RbNa<sub>3</sub>Cu<sub>2</sub>As<sub>2</sub> [Pm] | r2SCAN | nearest-neighbour Cu–As distance 2.32 Å | nearest-neighbour Na–As distance 3.04 Å | smallest sodium–sodium separation d<sub>min</sub> 3.15 Å | nearest-neighbour Rb–Cu distance 3.29 Å
CsPbGaTe<sub>3</sub> [Cmcm] | r2SCAN+rVV10 | nearest-neighbour Ga–Te distance 2.60 Å | nearest-neighbour Pb–Te distance 3.16 Å | nearest-neighbour Cs–Te distance 3.84 Å
EuMoON2 [P1] | r2SCAN | nearest-neighbour Mo–N distance 1.76 Å | nearest-neighbour Mo–O distance 1.95 Å | nearest-neighbour Eu–O distance 2.40 Å
LaUO<sub>2</sub>Cl<sub>2</sub> [P4mm] | r2SCAN+U | nearest-neighbour U–O distance 2.38 Å | nearest-neighbour La–O distance 2.39 Å | nearest-neighbour La–Cl distance 3.15 Å | nearest-neighbour U–Cl distance 3.15 Å